DFT results

NbSn2S4Se2 (space group C2/m), V_Se^{0} defect, 27-atom supercell
functional: r2SCAN+D3(BJ)
average outward displacement of the defect's nearest neighbors: 0.054 Å
max. displacement of host atoms: 0.439 Å

Ti5V3C2N2 (space group Cm)
functional: PET-OMat-S (machine-learned potential)
lowest zone-center optical phonon frequency (negative if imaginary): 136.3 cm^-1